Crystal & Space group & System & Method & Cell volume per atom [Å^3/atom] \\
\hline
Li$_{2}$BeSiTe$_{4}$ & I-4, tetragonal & under 6 GPa & DFT-HSE06 & 24 \\